Simulation summary

Calculations on CuGeAsS (space group I212121) with r²SCAN yield an energy of formation of -0.2 eV/atom.
With r2SCAN+rVV10, we obtain for Au(TeO<sub>3</sub>)Br (space group #2) an energy of formation of -0.6 eV/atom.